compound	space group	method	hole effective mass (harmonic mean over directions) [m_0]
tetragonal Li2MgZnSb2	P-4m2	r2SCAN	0.203